Simulation summary

## ZrPdSi (Pnma), Bi substituting for Zr, 12.5% Bi
HSE06 hybrid DFT results
computed gap between the highest occupied and lowest unoccupied levels: 0.000 eV

## triclinic Nb₂Ti₅C₆N (P1, triclinic)
DFT (PBEsol) results
D(E) averaged from about 0.4 eV below to about 0.4 eV above EF: 0.285 states/eV per atom

## tetragonal Ag₃Ti₄ (I4/mmm, tetragonal)
EAM (force field) results
lowest Γ-point phonon frequency excluding acoustic modes (imaginary reported as negative): 53.98 cm⁻¹

## tetragonal Mo₂WNbSi₈ (I4/mmm, tetragonal), neutral silicon vacancy (next to 4 Mo, 5 Si and 1 W), 24-atom cell, from the pure elements
SCAN+rVV10 results
ΔEf: 3.27 eV

## rhombohedral Rb₃SbF₆ (R3, rhombohedral), tin atom occupying an antimony lattice site, 1 in 4
HSE06 hybrid DFT results
remark: doubtful
computed widest gap in the density of states around EF: 2.600 eV

## Ag2HgGeSe3Te (Cm)
r2SCAN+SOC results
remark: doubtful: it includes the strain energy of another functional's geometry
formation energy: -0.22 eV per atom

## NiCoGe, thin (101̄0)-oriented layer, about 11 Å thick (on the ordered crystal's own axes), with Ir for the outermost Co
HSE06 hybrid DFT results
net magnetization: 0.42 μ_B/atom

## GeSi13 (Cm), As substituting for Si (site 7 of 7), 1 in 65
r2SCAN meta-GGA results
cell parameter a: 6.686 Å
unit-cell parameter b: 27.02 Å
c-axis length: 3.853 Å
average nearest-neighbor distance at the 4-coordinate dopant site: 2.448 Å
ΔV_atom/V_atom: 0.008 %

## orthorhombic AuYSi(001) surface (Pnma, orthorhombic), 11.6 Å film
HSE06 hybrid DFT results
D(E) averaged from about 0.2 eV below to about 0.2 eV above EF: 0.448 states/eV per atom

## cubic CrSbSe(001) surface (P2₁3, cubic), 6.3 Å film
HSE06 hybrid DFT results
computed Eg: 0.38 eV

## orthorhombic Ni₂FeMn(110) surface (Pmmm, orthorhombic), 6.0 Å film
DFT (PBEsol) results
remark: not the ground state
⟨dNN⟩: 2.425 Å
height difference between the highest and lowest nuclei in the film: 4.459 Å
min. internuclear distance: 2.406 Å

## monoclinic Cu₄Ni₃Hf₂(001) surface (C2/m, monoclinic), 12.0 Å film
HSE06 hybrid DFT results
work function φ: 4.51 eV

## CsGaP (Immm), Si substituting for P, 1 in 10
r2SCAN meta-GGA results
ΔE_sub: 1.83 eV

## cubic BST50 (Fm3̄m, cubic)
WC results
computed Eg: 1.82 eV
measured: Ba0.5Sr0.5TiO3 (alloy, Pm-3m): optical gap = 3.2 eV (film, spin-coated at 8000 rpm on Si, annealed at 850 C, Tauc plot from reflectance)

## rhombohedral La₂PTe (R3̄m, rhombohedral), neutral tellurium vacancy, 28-atom cell
r2SCAN meta-GGA results
average outward displacement of the defect's nearest neighbors: -0.004 Å
maximum host-atom displacement: 0.039 Å

## YNi2CuGa4 (R-3m)
HSEsol results
computed Eg: 0.00 eV

## tetragonal CuFrF₃(100) surface (I4/mcm, tetragonal), 13.3 Å film
vdW-DF2 results
γ_surf: 0.29 J m⁻²

## Y8Ag2Ga, (100) film, about 8 Å thick (on the ordered crystal's own axes), with Cd for the outermost Ag
r2SCAN meta-GGA results
work function φ: 3.41 eV

## orthorhombic Sn₃GeO₈ (C222, orthorhombic), neutral tin vacancy (site 1 of 2), 36-atom cell, from the pure elements
MACE-MPA-0 (machine-learned potential) results
ΔEf: 10.07 eV

## monoclinic Cu₆Ni₆La (C2/m, monoclinic), gold atom occupying a nickel lattice site (12-fold site), 1 in 12
DFT-LDA results
D(E) averaged from about 0.4 eV below to about 0.4 eV above EF: 0.768 states/eV per atom

## monoclinic Ti₂ScKO₆ (C2/c, monoclinic)
r2SCAN+D3(BJ)-ATM results
computed minimum direct band gap: 3.860 eV

## hexagonal In₂Pt₄HfSc (P6̄m2, hexagonal)
HSE06 hybrid DFT results
D(E) averaged from about 0.4 eV below to about 0.4 eV above EF: 0.433 states/eV per atom

## tetragonal Ru₅TaTi₄(101) surface (P4/mmm, tetragonal), 12.0 Å film
r2SCAN meta-GGA results
⟨dNN⟩: 2.562 Å
height difference between the highest and lowest nuclei in the film: 11.20 Å
min. internuclear distance: 2.402 Å

## rhombohedral AlZn₂Au₄Sc (R3̄m, rhombohedral)
r2SCAN meta-GGA results
cell parameter a: 4.480 Å
c-axis length: 23.16 Å